## PbFCl-type LaSeF (P4/nmm)
r2SCAN results
field gradient Vzz (F): 0.32 ×10²¹ V/m²
field gradient's asymmetry (F): 0.00

## PbBiO(PO<sub>4</sub>) (P-1)
r2SCAN results
shear modulus: 26.6 GPa
Young's modulus: 66.6 GPa
Poisson ratio: 0.25
density: 7.17 g/cm³
hydrostatic bulk modulus: 41.8 GPa
universal anisotropy index: 2.6

## Cu2F3 (P-1)
r2SCAN+U results
calculated least direct gap: 0.67 eV

## Ni(PF6)2 (P-1)
r2SCAN+U+rVV10 results
shear modulus: 21.7 GPa
Young's modulus: 53.0 GPa
Poisson ratio: 0.22
density: 3.59 g/cm³
hydrostatic bulk modulus: 29.6 GPa
universal anisotropy index: 0.90

## BaAlSn<sub>3</sub> (Cmcm)
r2SCAN results
absorption of a small sphere in water (400 to 700 nm): 12 μm²/μm³
absorption of a small sphere in water (700 to 1350 nm): 4.0 μm²/μm³

## Y<sub>2</sub>NiB<sub>10</sub> (Pbam)
r2SCAN results
mean Bader basin volume (Y): 13.9 Å³
mean Bader basin volume (Ni): 11.2 Å³
mean Bader basin volume (B): 8.8 Å³

## FePd<sub>2</sub>Se<sub>2</sub> (Ibam)
r2SCAN results
shear modulus: 33.3 GPa
Young's modulus: 89.3 GPa
Poisson ratio: 0.34
density: 8.49 g/cm³
hydrostatic bulk modulus: 91.7 GPa
universal anisotropy index: 0.25

## Sr<sub>2</sub>CoHfO<sub>6</sub> (P4/mmm)
r2SCAN+U results
elastic constant (C11): 322 GPa
elastic constant (C12): 79.6 GPa
elastic constant (C13): 86.0 GPa
elastic constant (C33): 340 GPa
elastic constant (C44): 87.3 GPa
elastic constant (C66): 85.4 GPa

## CoPt<sub>2</sub>Zn<sub>8</sub> (Immm)
r2SCAN results
plasma frequency: 3.73 eV
rms Fermi velocity: 4.94 ×10⁵ m/s
resistivity times mean free path: 19.9 ×10⁻¹⁶ Ω m²
lowest plasma frequency: 3.33 eV
highest plasma frequency: 3.99 eV
resistivity times mean free path along best axis: 18.4 ×10⁻¹⁶ Ω m²

## AgAl<sub>5</sub>Se<sub>8</sub> (P-42m)
r2SCAN+rVV10 results
mean electron effective mass: 0.30 electron masses

## CmOBr (P4/nmm)
r2SCAN+rVV10 results
formation energy: -3.09 eV per atom

## CsMo<sub>3</sub>Br<sub>3</sub>Cl<sub>4</sub> (P-31c)
r2SCAN+U+rVV10 results
hole mass (in the ab plane): 23 m_e
hole mass (along c): 5.6 m_e

## Cr<sub>3</sub>Fe<sub>3</sub>SiAs<sub>2</sub> (P-62m)
r2SCAN results
shear modulus: 70.5 GPa
Young's modulus: 177 GPa
Poisson ratio: 0.26
density: 6.99 g/cm³
hydrostatic bulk modulus: 118 GPa
universal anisotropy index: 0.47

## V<sub>2</sub>(HPO<sub>4</sub>)<sub>3</sub>(PO<sub>4</sub>) (P1)
r2SCAN+U results
electron density of states mass: 2.3 m_e
effective density of conduction states at 300 K: 8.8e+19 per cm³
distance to the next conduction band of its spin: 0.06 eV
distance to the conduction bottom of the other spin: 0.08 eV
hole mass: 12 m_e
hole density of states mass: 6.6 m_e

## VSb<sub>2</sub>F<sub>8</sub> (C2/c)
r2SCAN+U results
mean electron effective mass: 1.40 electron masses

## RbKSb2S4 (No. 5)
r2SCAN+rVV10 results
nearest neighbours (Sb–S): 2.44 Å
nearest neighbours (K–S): 3.24 Å
nearest neighbours (Rb–S): 3.25 Å

## Ca3ZnGe5O14 (P321)
r2SCAN results
electron density of states mass: 0.40 m_e
effective density of conduction states at 300 K: 6.3e+18 per cm³
distance to the next conduction band: 2.31 eV
hole mass: 5.7 m_e
hole density of states mass: 14 m_e
effective density of valence states at 300 K: 1.3e+21 per cm³

## LiHfNiAl (F-43m)
r2SCAN results
volume: 14.1 Å³ per atom

## Sc<sub>4</sub>In<sub>2</sub>O<sub>9</sub> (P-3c1)
r2SCAN shifted to the HSE06 gap results
onset of direct absorption at 1 per μm: 5.57 eV
calculated onset above band gap: 0.14 eV
onset of direct absorption at 10 per μm: 5.92 eV
direct absorption at 589 nm: 0.00 per μm
efficiency of an ideal solar cell 0.5 μm thick by direct absorption: 0.0 %

## La<sub>4</sub>As<sub>3</sub>Se (Pmmm)
r2SCAN+rVV10 results
mean Bader charge (La): 1.65 e
mean Bader charge (As): -1.73 e
mean Bader charge (Se): -1.41 e

## Y<sub>3</sub>Pt<sub>4</sub>Sn<sub>4</sub> (Immm)
r2SCAN results
resistivity times mean free path along worst axis: 50.3 ×10⁻¹⁶ Ω m²

## ScPdGa (P6<sub>3</sub>/mmc)
r2SCAN results
electrons per atom (filled shells, Sc 3d): 1.8
band centre from the Fermi level (filled shells, Sc 3d): -2.10 eV
electrons per atom (filled shells, Pd 4d): 9.2
band centre from the Fermi level (filled shells, Pd 4d): -3.56 eV
electrons per atom (filled shells, Ga 4s): 1.2
band centre from the Fermi level (filled shells, Ga 4s): -6.62 eV

## K<sub>3</sub>(B<sub>12</sub>H<sub>12</sub>)Cl (R-3m)
r2SCAN results
mean electron effective mass: 0.47 electron masses

## Mg(VO)2(PO4)2·4H2O (I4/m)
r2SCAN+U results
energy above hull: 0.0 meV/atom
density: 2.66 g/cm³